single Mo adatom on a coherently strained Ru bilayer on a substrate of Cu(111) | PBEsol (remark: the adatom is partly embedded, or the surface buckles under it; probably depends on the cell's size; the added element's arrangement is assumed) | energy change upon incorporation by exchange with a surface atom -0.069 eV
single gold atom on the (100) face of aluminum | r²SCAN+rVV10 | energy change upon incorporation by exchange with a surface atom 0.252 eV